Calculated properties

Task: estimate the PBE+D3(BJ) result for N substituting for Se (site 2 of 2) in Pd2Te2SeS (space group P3m1) (1 in 6).
Answer: density of states N(E) averaged over approximately EF ± 0.4 eV 0.468 states/eV per atom

Task: estimate the DFT (PBE) result for vanadium at the hafnium position in ordered HfGe₀.₅Si₀.₅Te (space group P-4m2) (site fraction 1/8) (remark: doubtful: it includes the strain energy of another functional's geometry).
Answer: substitution energy 1.62 eV